Calculated properties

formula	symmetry	method	remark	formation energy [eV/atom]
Pb8S3Se3Te2	#6	LDA	doubtful: it includes the strain energy of another functional's geometry	-0.5
IrHf2NbO8	#35	LDA	-	-3.0
BaLaAuSi3	#38	LDA	-	-0.7
Al4AsSb3	#65	rSCAN	doubtful: it includes the strain energy of another functional's geometry	0.3
Cu3CoNi2P3	#38	PBEsol	doubtful: it includes the strain energy of another functional's geometry	-0.3
Ni4W3MoO16	#5	PBE+U	-	-1.9
VGe2Bi	R3m	LDA	doubtful: it includes the strain energy of another functional's geometry	0.3
Sr2GaTaN4	#99	PET-OMat-S (machine-learned potential)	-	-0.9
WCrP2I2	P-6m2	PBE	doubtful: it includes the strain energy of another functional's geometry	0.4
PtCuNi	F-43m	MACE-MPA-0 (machine-learned potential)	-	0.4
Pb3Ti2SnO9	#123	PBEsol	-	-2.1
In3PAs2	#44	LDA	-	-0.2
Ca3ZnO4	#187	LDA	-	-2.9
Pb2TiSnO6	P4/mmm	MACE-MPA-0 (machine-learned potential)	-	-2.0
Zr3Ti3CrN7	Cm	PBE	-	-1.5
TaNbCN	#174	MACE-MPA-0 (machine-learned potential)	-	-0.6
YSc4GaN6	#99	PET-OMat-S (machine-learned potential)	-	-1.5
Pt2Co2GeSi3	Pm	PBEsol	doubtful: it includes the strain energy of another functional's geometry	-0.6
Co2Ag2Cd9	#42	PBE	-	0.1
SrLaNiO4	#63	SCAN	doubtful: it includes the strain energy of another functional's geometry	-2.7
ScSb5O12	#166	PBE	doubtful: it includes the strain energy of another functional's geometry	-1.3
VReS2Se2	#187	LDA	doubtful	-0.6
Ga3NPAs	#156	PBEsol	-	-0.2
Ti3W2Al11	#99	r2SCAN	doubtful: it includes the strain energy of another functional's geometry	-0.3